DFT results

compound & space group & theory & remark & net spin moment [μ_B/atom] \\
\hline
O6 Pt2 Rh1 & Pnnm & r²SCAN & the magnetic order is undecided & 0.11 \\